Simulation summary

| Compound | Space group | Case | Theory | Remark | Result | expt. |
|---|---|---|---|---|---|---|
| HfGe3O8 | C2/m, #12 | V_O (q = 0) center (site 3 of 3), 36-atom supercell | HSE12 | - | computed width of the largest electronic gap close to EF 3.352 eV; computed E_gap (HOMO-LUMO) 3.352 eV | - |
| NbW2Mo3 | Cmmm, #65 | (010) facet, slab thickness = 4.7 Å | PBEsol | - | surface energy 4.2 J/m2 | - |
| chalcopyrite ZnSnAs2 | I-42d | Sc substituting for Sn, 1 in 10 | r2SCAN | doubtful: it includes the strain energy of another functional's geometry | energy of substitution -1.0 eV | - |
| TiCo2Ni | P4/mmm, #123 | - | r2SCAN | doubtful | DOS near EF (about ±0.4 eV) 0.518 states/eV per atom; spin polarisation near the Fermi level -82.96 %; highest spin magnetic moment among all atomic sites 1.338 μ_B | - |
| Ru6Pt | R-3m, #166 | (11-20) facet, slab thickness = 4.0 Å | optB88-vdW | doubtful | DOS near EF (about ±0.2 eV) 1.334 states/eV per atom | - |
| MgScPt | Pnma, #62 | (001) facet, slab thickness = 12.4 Å | r2SCAN | - | surface energy 1.3 J/m2 | - |
| spinel ZnGa2O4 | Fd-3m, #227 | Be_Zn center, 1 of 4 replaced | DD-PBE0 | - | computed width of the largest electronic gap close to EF 5.510 eV; computed E_gap (HOMO-LUMO) 5.510 eV | - |
| HgS | Pmmn, #59 | (100) facet, slab thickness = 6.3 Å | HSE06 | - | ionisation energy 6.3 eV | HgS (phase not stated): ionisation energy = 5.9 eV (photoelectric threshold) |
| Mg3Zn8Ga | Cm, #8 | V_Mg (q = 0) center (next to 4 Mg and 12 Zn), 36-atom supercell, elemental reference states | r2SCAN | - | E_f 0.9 eV | - |
| HfZrBi | I4mm | (110) surface, 5.3 Å film | MACE-MPA-0 (machine-learned potential) | - | surface energy 0.9 J/m2 | - |
| TaNb2Mo5 | I4/mmm, #139 | (100) facet, slab thickness = 11.2 Å | r2SCAN+SOC | - | surface energy 2.9 J/m2 | - |
| Sr2MoAlO6 | Fm-3m | - | rev-vdW-DF2 | - | DOS near EF (about ±0.4 eV) 0.361 states/eV per atom; spin polarisation near the Fermi level 52.41 %; highest spin magnetic moment among all atomic sites 0.772 μ_B | - |
| ScV2B6 | P6/mmm | - | PBEsol | without LO-TO splitting | maximum zone-center phonon frequency (no LO-TO splitting) 986 cm-1 | - |
| Ni3AgSn2Bi | Cm | (010) surface, 4.2 Å film | HSE06 | - | computed VBM–CBM gap 0.0 eV | - |
| CaNiN | P4_2/mmc, #131 | - | PBEsol+DMFT | - | long-time d-shell moment in the paramagnet (maximum over sites) 0.189 μ_B; maximum short-time (τ = 0) d-shell moment 1.031 μ_B | - |
| RbMnO4 | Pnma, #62 | (001) facet, slab thickness = 11.4 Å | optPBE-vdW | - | ionisation energy 7.6 eV | - |
| Zr4SiGeAs2Te4 | I-42m, #121 | - | BEEF-vdW | - | computed VBM–CBM gap 0.0 eV | - |
| Mo2SSe2Te | P3m1, #156 | - | HSE06 | - | computed width of the largest electronic gap close to EF 0.840 eV; computed E_gap (HOMO-LUMO) 0.840 eV | - |
| B2 RuAl | Pm-3m | - | LDA | doubtful | DOS near EF (about ±0.4 eV) 0.692 states/eV per atom | - |
| Mg3Cd3STe5 | P3m1, #156 | Ga_Cd center (next to 3 S and 1 Te), 1 of 12 replaced | r2SCAN | doubtful: the moment doesn't fit the electron count, so bands are partly filled on this k-mesh | total spin magnetic moment of the cell 0.556 μ_B; highest spin magnetic moment among all atomic sites 0.138 μ_B | - |
| CaYCuTe3 | P2_1/m, #11 | (010) facet, slab thickness = 4.2 Å | PBEsol | - | surface energy 0.5 J/m2 | - |
| Ag2Al7 | P-31m, #162 | (11-20) facet, slab thickness = 7.6 Å | PBEsol | - | surface energy 1.0 J/m2 | - |
| Y2FeZnC | P4/mmm | neutral Y-on-Zn antisite, 30-atom cell | PBEsol+DMFT | - | long-time d-shell moment in the paramagnet (maximum over sites) 0.415 μ_B; maximum short-time (τ = 0) d-shell moment 1.869 μ_B | - |
| MoCo2Pt | - | (100) thin film, thickness ≈ 7 Å | LDA | - | total magnetic moment per atom 0.3 Bohr magnetons per atom | - |
| Ta2NbO6 | P4_2/mnm, #136 | (100) facet, slab thickness = 9.9 Å | r2SCAN | - | surface energy 1.3 J/m2 | - |
| TaBSe | R-3m, #166 | - | HSE06+D3(BJ) | - | computed VBM–CBM gap 0.0 eV | - |
| SnGe2Si4 | P1 | As substituting for Sn (next to 1 Ge, 1 Si and 2 Sn), 1 in 4 | r2SCAN | - | energy of substitution -0.1 eV | - |
| La4Pt4MgIn | P4/m, #83 | - | PBEsol | - | volume 24 Å^3/atom | - |
| ScIrCoIn | F-43m, #216 | - | HSE06 | doubtful: it includes the strain energy of another functional's geometry | E_f -0.5 eV per atom | - |
| Sr2Pd4InAs3 | C222, #21 | Pt_Pd center (site 1 of 3), 1 of 12 replaced | LDA | - | DOS near EF (about ±0.4 eV) 0.532 states/eV per atom | - |
| AgCo2NiF8 | - | (010) thin film, around 10 Å in thickness, indices relative to the ordered structure's axes | HSE06 | not the ground state | highest spin magnetic moment among all atomic sites 3.033 μ_B | - |
| Ba2Pt3Zn6 | P-62m, #189 | (10-10) facet, slab thickness = 13.5 Å | r2SCAN | - | DOS near EF (about ±0.2 eV) 0.419 states/eV per atom | - |